Calculated properties

BaSm2Se3 in P-3m1 by DFT-PBEsol → E_form -2.04 eV atom⁻¹
FeNi5Al in P4/mmm by DFT (r2SCAN) (remark: not the ground state; doubtful) → E_form 0.00 eV atom⁻¹
RhPdNi₂Sn₂ in No. 99 by hybrid DFT (HSE06) (remark: doubtful: it includes the strain energy of another functional's geometry) → E_form -0.41 eV atom⁻¹
Nb₄ZrB₆ in No. 65 by RPA@PBEsol (remark: doubtful: it includes the strain energy of another functional's geometry) → E_form -0.89 eV atom⁻¹
SnC in No. 160 by DFT (r2SCAN) → E_form 0.70 eV atom⁻¹
LaCoBi₂ in No. 129 by DFT-PBEsol → E_form -0.47 eV atom⁻¹
BaYMn₄P₄ in No. 123 by rMS-RPBEl (remark: doubtful) → E_form -0.84 eV atom⁻¹
Ga₂B₄N₅As in No. 156 by r²SCAN+rVV10 → E_form 0.02 eV atom⁻¹
Pb₂Mg₂SeTe₃ in No. 115 by DFT (r2SCAN) → E_form -0.72 eV atom⁻¹
Pb2CdSnSe2S2 in Pm by MACE-MPA-0 (machine-learned potential) → E_form -0.49 eV atom⁻¹
ZnAuAg3 in Cm, Cm order with 56% unlike pairs by hybrid DFT (HSE06) (remark: doubtful: it includes the strain energy of another functional's geometry) → E_form -0.06 eV atom⁻¹
Ba3Mg2Cu2As4 in P-3m1 by hybrid DFT (HSE06) → E_form -1.01 eV atom⁻¹
SrCaRh₂In₈ in No. 25 by PET-OMat-S (machine-learned potential) → E_form -0.41 eV atom⁻¹
LuInS3 in Cmc21 by PET-OMAD-S+D3(BJ) (machine-learned potential) → E_form -1.29 eV atom⁻¹
RhNi₆AgAl₈ in No. 65 by PET-OMat-S (machine-learned potential) → E_form -0.62 eV atom⁻¹
Na2ScCrO4 in P2/m by optB88-vdW (remark: doubtful: it includes the strain energy of another functional's geometry) → E_form -2.79 eV atom⁻¹
Ba₂SrY₃Ag₃Ga₃ in No. 44 by DFT (r2SCAN) → E_form -0.28 eV atom⁻¹
HfZrRu₂N₄ in No. 156 by rev-vdW-DF2 → E_form -0.64 eV atom⁻¹
CsSiS3 in P-1 by hybrid DFT (HSE06) (remark: doubtful: it includes the strain energy of another functional's geometry) → E_form -0.93 eV atom⁻¹
InGa₃BSb₅ in No. 160 by PET-MAD-S 1.6 (machine-learned potential) → E_form 0.00 eV atom⁻¹
Ta₃Mo₂CN₄ in No. 156 by hybrid DFT (HSE06) → E_form -0.81 eV atom⁻¹
Hf₅Ag₃ in No. 123 by N12 → E_form -0.02 eV atom⁻¹
Ni₃Co₄Pt₃ in No. 156 by DFT (LDA) (remark: doubtful: it includes the strain energy of another functional's geometry) → E_form 0.07 eV atom⁻¹
Mg2GeO4 in Cmc21 by hybrid DFT (HSE06) → E_form -2.35 eV atom⁻¹
Hg₄AgAl₃ in No. 123 by r²SCAN+SOC → E_form 0.17 eV atom⁻¹
K₄Cu₂AsSb in No. 38 by revTPSS (remark: doubtful: it includes the strain energy of another functional's geometry) → E_form -0.27 eV atom⁻¹
Mg₂SnSe₄ in No. 227 by DFT (r2SCAN) → E_form -0.97 eV atom⁻¹
Mn₂Co₄AlGe in No. 123 by DFT (r2SCAN) → E_form -0.36 eV atom⁻¹
Mg₂Zr₃O₈ in No. 12 by DFT-PBEsol → E_form -3.17 eV atom⁻¹
Mn₇S₂Te₅ in No. 160 by MACE-MPA-0 (machine-learned potential) → E_form -0.21 eV atom⁻¹
TiNi₆Bi in No. 123 by DFT (r2SCAN) → E_form -0.12 eV atom⁻¹
Bi2SbSe4 in Imma by PET-OMat-S (machine-learned potential) → E_form -0.26 eV atom⁻¹